Sr2CrNbO6 [Fm-3m], no spin | DFT-PBEsol | energy relative to the FM-initialized state: 807.7 meV per Cr atom
Cs2TiF2I4 [C2/m] | DFT-HSE06 | calculated E_g^dir: 1.973 eV | median optical excitation energy: 7.774 eV
NaBaHgBi [F-43m], +1.5% biaxial strain in the (111) plane | SCAN0 | calculated band-gap energy: 1.7 eV
rhombohedral Al5GaInSb7 [R3m, No. 160] | DFT-HSE06 | calculated band-gap energy: 1.0 eV
tetragonal Ni2Pt2Fe3Mn3 [P4mm, No. 99], under 6 GPa pressure | PBEsol+DMFT | largest persistent d-electron local moment in the paramagnet: 3.561 μB | highest instantaneous on-site magnetic moment of the d electrons: 3.720 μB
rhombohedral B2AsSb [R3m, No. 160] | BEEF-vdW | formation energy: 0.3 eV atom⁻¹
tetragonal ZnBe4Te5 [I-4m2, No. 119] | PET-OMat-S+D3(BJ) (machine-learned potential) | min. optical phonon freq. at Γ (imag. as negative): 51.39 cm^-1
tetragonal Sn2InZn2 [I4/mmm, No. 139] | DFT-r2SCAN | calculated band-gap energy: 0.0 eV